DFT results

DFT (PBEsol) run on tetragonal BaLaTi2N5 (space group P4/mmm), on the lattice of BaLaTi2O5 finished: bulk elastic modulus = 191 GPa
SG4 run on orthorhombic Mg3In2Ge3 (space group Immm), on the lattice of Mg3In2Sn3 finished: electronic DOS in a window of about ±0.2 eV centered on the Fermi energy = 0.432 states/eV per atom